First-principles data

[r2SCAN ΔSCF on r2SCAN+rVV10 geometries] Al2O3 (amorphous, 7.2 surface OH per nm²), C atom (bonded to 2 H, N and C; one of 4 alike) of intact adsorbed Zr(NEtMe)4, coverage 0.45 per nm² (remark: its lab check passed, but had no case like this; one small patch, and a learned potential made the glass; the surface is metastable, as it has a lower form; at best metastable, as a reacted form is lower; a bond of the surface opens): C 1s core ionization energy (relative to the vacuum level of the surface with no adsorbate, calibrated using one experimental peak) = 290.72 eV
[PBEsol ΔSCF on r2SCAN+rVV10 geometries] (101) surface of α-cristobalite SiO2 with a single-silanol density of 4.9 nm⁻², C atom (in C4H11O2Si; bonded to 3 H and C; one of 2 alike) of the adsorbed product of the step O-Si(OEt)3* → O-SiH(OEt)2* + MeCH=O (earlier: Si(OEt)4 binds at O-H and loses OEt as EtOH), coverage 0.61 per nm² (remark: its lab check passed, but had no case like this; the product may have lower forms): C 1s core ionization energy (relative to the vacuum level of the surface with no adsorbate, calibrated using one experimental peak) = 290.54 eV
[r2SCAN ΔSCF on r2SCAN+rVV10 geometries] clean (100) facet of the cubic polymorph of TaN (distorted structure), C atom (bonded to H, O and 2 C; one of 4 alike) of intact adsorbed Ti(OiPr)4, coverage 0.65 per nm² (remark: its lab check passed, but had no case like this; the thin slab distorts; the surface is metastable, as it has a lower form; the slab is probably too thin, so it may be 0.4 eV off; the hole is probably overscreened in this small cell): C 1s core-level binding energy (CLBE, Fermi-level reference, aligned to one measured peak) = 287.41 eV
[RPBE ΔSCF on r2SCAN+rVV10 geometries] clean TiN(100) surface, C atom (in C2H6N; bonded to 3 H and N; C-N 1.46 Å; one of 3 alike) of the adsorbed product of the step Hf(NMe2)3* → Hf(NMe2)2* + NMe2* (earlier: Hf(NMe2)4 dissociates at its bond to NMe2), coverage 0.86 per nm² (remark: its lab check passed, but had no case like this; the program warned about the relaxation's electronic state; the product may have lower forms): C 1s core-level binding energy (CLBE, Fermi-level reference, aligned to one measured peak) = 285.75 eV
[PBEsol ΔSCF on r2SCAN+rVV10 geometries] bare Cu(111), C atom (bonded to 3 H and O; one of 3 alike) of intact adsorbed SiMe(OMe)3, coverage 1.14 per nm² (remark: its lab check passed, but had no case like this): C 1s core-level binding energy (CLBE, Fermi-level reference, aligned to one measured peak) = 286.53 eV
[RPBE ΔSCF on r2SCAN+rVV10 geometries] bare Al(111), C atom (bonded to 3 H and Si; one of 2 alike) of intact adsorbed SiMe2(NMe2)2, coverage 0.91 per nm² (remark: its lab check passed, but had no case like this; the hole is probably overscreened in this small cell): C 1s core-level binding energy (CLBE, Fermi-level reference, aligned to one measured peak) = 285.04 eV
[PBEsol ΔSCF on r2SCAN+rVV10 geometries] hydroxylated monoclinic HfO2 (-111) facet with 2.3 terminal OH and 2.3 μ-OH groups per nm², C atom (in C12H30N4W; bonded to 3 H and C; 4.7 Å above the adsorbate-free surface's top heavy atom; one of 3 alike) of reacted W(NtBu)2(NMe2)2 (turned into C12H31N4OW (with OH from the slab, on Hf and O)), coverage 0.57 per nm² (remark: its lab check passed, but had no case like this; other products may be lower): C 1s core ionization energy (relative to the vacuum level of the surface with no adsorbate, calibrated using one experimental peak) = 290.06 eV
[r2SCAN ΔSCF on r2SCAN+rVV10 geometries] uncovered (0001) face of ruthenium, C atom (bonded to H, 2 C and Hf; C-C 1.40 to 1.43 Å, C-Hf 2.50 Å; one of 3 alike) of intact adsorbed Hf(MeCp)2Me(OMe), coverage 0.63 per nm² (remark: its lab check passed, but had no case like this; partly dissociated, with a bond stretched by over 18%; at best metastable, as a reacted form is lower): C 1s core-level binding energy (CLBE, Fermi-level reference, aligned to one measured peak) = 284.51 eV
[HSE06 ΔSCF on r2SCAN+rVV10 geometries] hydroxylated monoclinic ZrO2(-111), with 4.5 bridging OH per nm², C atom (bonded to 3 H and C; one of 2 alike) of intact adsorbed acetone, coverage 0.75 per nm² (remark: its lab check passed, but had no case like this; a bond of the surface opens): C 1s core ionization energy (relative to the vacuum level of the surface with no adsorbate, calibrated using one experimental peak) = 289.62 eV
[PBEsol ΔSCF on r2SCAN+rVV10 geometries] uncovered (110) face of tantalum, C atom (bonded to H and 2 O, and to Ta of the surface) of intact adsorbed HCOOH, coverage 0.81 per nm²: C 1s core-level binding energy (CLBE, Fermi-level reference, aligned to one measured peak) = 287.06 eV
[HSE06 ΔSCF on r2SCAN+rVV10 geometries] Ge(100)(2×1) with 0.5 ML OH and 0.5 ML H paired on each dimer, with OH confined to one side of the row, C atom (in CHO; bonded to H and O, and to O of the surface) of reacted CO (turned into CHO2 (with OH from the slab, on Ge)), coverage 0.78 per nm² (remark: other products may be lower; less sure, as electrons probably drifted into a level that the hole pulls down): C 1s core ionization energy (relative to the vacuum level of the surface with no adsorbate, calibrated using one experimental peak) = 293.13 eV
[r2SCAN ΔSCF on r2SCAN+rVV10 geometries] uncovered (111) face of rhodium, C atom (bonded to 3 H and S) of intact adsorbed MeSH, coverage 1.01 per nm² (remark: its lab check passed, but had no case like this; at best metastable, as a reacted form is lower): C 1s core-level binding energy (CLBE, Fermi-level reference, aligned to one measured peak) = 284.99 eV
[PBEsol ΔSCF on r2SCAN+rVV10 geometries] AlN(10-10), with one F on each top Al and one H on each top N, C atom (bonded to 3 H and N; one of 8 alike) of intact adsorbed Hf(NMe2)4, coverage 1.08 per nm² (remark: its lab check passed, but had no case like this): C 1s core ionization energy (relative to the vacuum level of the surface with no adsorbate, calibrated using one experimental peak) = 291.32 eV
[HSE06 ΔSCF on r2SCAN+rVV10 geometries] hydroxylated rutile SnO2(110) (OH_t 4.7 nm⁻², OH_br 4.7 nm⁻²), C atom (in C2H6In; bonded to 3 H and In; one of 2 alike) of the adsorbed product of the step O-H* + InMe3 → O-InMe2* + CH4, coverage 0.78 per nm² (remark: its lab check passed, but had no case like this; the product may have lower forms): C 1s core ionization energy (relative to the vacuum level of the surface with no adsorbate, calibrated using one experimental peak) = 288.84 eV
[PBEsol ΔSCF on r2SCAN+rVV10 geometries] TiO2(001) (anatase, hydroxylated, terminal OH at 4.7 nm⁻²), C atom (bonded to H, O and C) of intact adsorbed MeCHO, coverage 0.78 per nm² (remark: the real surface's full reconstruction is left out; at best metastable, as a reacted form is lower; less sure, as electrons probably drifted into a level that the hole pulls down): C 1s core ionization energy (relative to the vacuum level of the surface with no adsorbate, calibrated using one experimental peak) = 293.21 eV
[RPBE ΔSCF on r2SCAN+rVV10 geometries] uncovered (111) face of platinum, C atom (in CH3Al; bonded to 3 H and Al) of reacted AlMe3 (split into CH3Al (on Pt) and 2 × CH3 (on Pt)), coverage 0.94 per nm² (remark: its lab check passed, but had no case like this; other products may be lower): C 1s core-level binding energy (CLBE, Fermi-level reference, aligned to one measured peak) = 283.36 eV
[PBEsol ΔSCF on r2SCAN+rVV10 geometries] hydroxylated MgO(111), with 13.1 bridging OH per nm², C atom (in C5H5MgO3; bonded to H, O and 2 C; one of 2 alike) of the adsorbed product of the step O-Mg(C5H5)* + O3 → O-Mg(C5H5O3)* (earlier: MgCp2 binds at O-H and loses Cp as CpH), coverage 1.09 per nm² (remark: its lab check passed, but had no case like this; the product may have lower forms): C 1s core ionization energy (relative to the vacuum level of the surface with no adsorbate, calibrated using one experimental peak) = 289.37 eV
[r2SCAN ΔSCF on r2SCAN+rVV10 geometries] bare Ir(111), C atom (bonded to N and 3 C) of intact adsorbed Ta(NtBu)(NEt2)3, coverage 0.63 per nm² (remark: its lab check passed, but had no case like this): C 1s core-level binding energy (CLBE, Fermi-level reference, aligned to one measured peak) = 285.78 eV
[r2SCAN ΔSCF on r2SCAN+rVV10 geometries] hydroxylated hexagonal La2O3(0001), with 10.0 OH per nm², C atom (in CHO2; bonded to H and 2 O) of reacted HCOOH (split into CHO2 (on La) and H (on O)), coverage 0.83 per nm² (remark: its lab check passed, but had no case like this; one of several forms of this termination; the surface is metastable, as it has a lower form; other products may be lower; a little less sure, as it converged slowly): C 1s core ionization energy (relative to the vacuum level of the surface with no adsorbate, calibrated using one experimental peak) = 291.98 eV
[HSE06 ΔSCF on r2SCAN+rVV10 geometries] beta-Ga2O3 (010) (clean surface), C atom (bonded to 2 H, O and C) of intact adsorbed EtOH, coverage 0.73 per nm² (remark: its lab check passed, but had no case like this; the surface is metastable, as it has a lower form): C 1s core ionization energy (relative to the vacuum level of the surface with no adsorbate, calibrated using one experimental peak) = 292.70 eV
[HSE06 ΔSCF on r2SCAN+rVV10 geometries] bare β-Si3N4(0001), C atom (bonded to 2 H, O and C; C-O 1.45 Å, C-C 1.51 Å; one of 2 alike) of intact adsorbed Si(OEt)4, coverage 0.67 per nm² (remark: its lab check passed, but had no case like this; the surface is metastable, as it has a lower form; partly dissociated, with a bond stretched by over 18%): C 1s core ionization energy (relative to the vacuum level of the surface with no adsorbate, calibrated using one experimental peak) = 292.10 eV
[PBEsol ΔSCF on r2SCAN+rVV10 geometries] uncovered (110) face of molybdenum, C atom (in C10H9Ni; bonded to 2 C, and to 3 Mo of the surface) of reacted NiCp2 (split into C10H9Ni (on Mo) and H (on Mo)), coverage 0.89 per nm² (remark: its lab check passed, but had no case like this; other products may be lower): C 1s core-level binding energy (CLBE, Fermi-level reference, aligned to one measured peak) = 283.88 eV
[r2SCAN ΔSCF on r2SCAN+rVV10 geometries] bare Cu2O(111), C atom (in C8H21N2Si; bonded to 3 H and C; one of 4 alike) of reacted SiH2(NEt2)2 (split into C8H21N2Si (on Cu and O) and H (on Cu)), coverage 0.81 per nm² (remark: its lab check passed, but had no case like this; another termination may be more stable; the surface is metastable, as it has a lower form; includes a rearrangement of the slab; other products may be lower): C 1s core ionization energy (relative to the vacuum level of the surface with no adsorbate, calibrated using one experimental peak) = 290.54 eV
[PBEsol ΔSCF on r2SCAN+rVV10 geometries] clean RuAl(110) surface, C atom (bonded to H, 2 C and Co; one of 4 alike) of intact adsorbed CoCp2, coverage 1.00 per nm² (remark: its lab check passed, but had no case like this; partly dissociated, with a bond stretched by over 18%; may be in another magnetic state; at best metastable, as a reacted form is lower): C 1s core-level binding energy (CLBE, Fermi-level reference, aligned to one measured peak) = 284.05 eV